When a Zn atom (bonded to 4 O; 3.16 Å from the defect) at interstitial H (charge -1; as a hydroxyl; nearest metals Zn at 2.4 Å, Ga at 2.5 Å, Ga at 2.5 Å, In at 2.7 Å and Zn at 3.2 Å) in a-InGaZnO<sub>4</sub> is calculated with r2SCAN (remark: such values missed their lab check; a learned potential made the glass; metals trap two of the electrons, and in HSE06 such forms are almost never as stable as charge +1; includes a lasting rearrangement of the glass), the C_Q (e²qQ/h) of ⁶⁷Zn is -32.9 MHz and the EFG tensor asymmetry is 0.34.